First-principles data

Cu(110)/AlGa$_{3}$N$_{4}$(010) [wurtzite (11-20)]
functional: r²SCAN+rVV10
shortest interfacial contact distance: 1.97 Å
dipole-induced potential shift at the interface: 0.0353 eV

Nb$_{3}$Te$_{4}$(10-10)/CdTe(110)
functional: r²SCAN+rVV10
shortest interfacial contact distance: 2.84 Å
dipole-induced potential shift at the interface: -0.634 eV